Calculated properties

Sc<sub>8</sub>CoIr in P-1 by LDA (remark: doubtful: it includes the strain energy of another functional's geometry) -> mixing energy relative to Sc<sub>4</sub>Co and Sc<sub>4</sub>Ir in the I4/m structure 0.454 meV/atom